DFT results

LiZnN (P4/nmm)
functional: LDA
remark: doubtful: it includes the strain energy of another functional's geometry
ΔE relative to the F-43m configuration: 110.5 meV per atom